When Ga6InP4Sb3 [Cm, monoclinic] is calculated with r2SCAN, the calculated energy band gap is 0.38 eV.
When Al6In2Mn [P-62c, hexagonal] is calculated with SevenNet-l3i5 (machine-learned potential) (remark: without LO-TO splitting), the maximum zone-center phonon frequency (no LO-TO splitting) is 306 cm^-1.